First-principles data

We ran DFT (r2SCAN) on As2CaHfO8 in C2/m, No. 12 and found that its VB1–VB2 splitting is 0.43 eV. We ran r²SCAN+rVV10 on BiBr6CaIn in P-31c, No. 163 and found that its VB1–VB2 splitting is 0.12 eV.